The complex formed by an interstitial H atom and substitutional Sc on the Hf site in HZO (HfZrO4) (space group #7) (polar orthorhombic phase, Hf and Zr in alternate (001) planes, charge +1, spin 1/2, about C1 symmetry, nucleus: O with 2 Zr at 2.04 to 2.14 Å and 1 Hf at 2.15 Å, 2.77 Å from the atom with the most spin) was studied in r2SCAN on HSE06 geometries, where its quadrupole coupling eQVzz/h of ¹⁷O equals 2.03 MHz and its net spin on the atom (in its Voronoi cell) equals 0.025 electrons.
La on Al's site next to La on Al's site in α-Al2O3 (space group R-3c) (charge -1, spin 1/2, about C1 symmetry, nucleus: O with 4 Al at 1.87 to 2.04 Å, 3.04 Å from the atom with the most spin) was studied in r2SCAN on HSE06 geometries, where its quadrupole coupling eQVzz/h of ¹⁷O equals 1.87 MHz and its net spin on the atom (in its Voronoi cell) equals 0.014 electrons.
Within r2SCAN on HSE06 geometries, the complex formed by substitutional Hf on the Zr site and substitutional C on the O site in m-zirconium dioxide (charge +1, spin 1/2, on the O site with 3 Zr at a mean 2.09 Å, about C1 symmetry, nucleus: O with 3 Zr at 2.13 to 2.29 Å and 1 Hf at 2.14 Å, 2.68 Å from the atom with the most spin) is found to have a quadrupole coupling eQVzz/h of ¹⁷O of -0.81 MHz and a net spin on the atom (in its Voronoi cell) of 0.014 electrons.
The complex formed by antisite Si on the Hf sublattice and substitutional Al on the Si site in hafnium silicate (HfSiO4) (space group #141) (charge 0, spin 1/2, about C1 symmetry, nucleus: O with 1 Si at 1.64 Å and 1 Hf at 2.12 Å, 2.18 Å from the atom with the most spin) was studied in r2SCAN on HSE06 geometries (remark: a lower, rearranged state exists), where its quadrupole coupling eQVzz/h of ¹⁷O equals 6.60 MHz and its net spin on the atom (in its Voronoi cell) equals 0.429 electrons.
Within r2SCAN on HSE06 geometries, the complex formed by substitutional N on the O site and substitutional Ca on the Hf site in monoclinic hafnia (space group #14) (charge +2, spin 1/2, on the O site with 3 Hf at a mean 2.08 Å, about C1 symmetry, nucleus: O with 1 N at 1.36 Å, 2 Hf at 2.12 to 2.40 Å and 1 Ca at 2.29 Å, 1.36 Å from the atom with the most spin) is found to have a quadrupole coupling eQVzz/h of ¹⁷O of -11.0 MHz and a net spin on the atom (in its Voronoi cell) of 0.122 electrons.
Within r2SCAN on HSE06 geometries, Ge on Y's site next to interstitial H in cubic Y2O3 (space group Ia-3) (charge -1, spin 1/2, on the Y site with 6 O at a mean 2.28 Å, about C1 symmetry, nucleus: O with 1 Ge at 1.92 Å and 3 Y at 2.23 to 2.39 Å, 1.92 Å from the atom with the most spin) (remark: this charge is never the stable one) is found to have a quadrupole coupling eQVzz/h of ¹⁷O of -2.27 MHz and a net spin on the atom (in its Voronoi cell) of 0.057 electrons.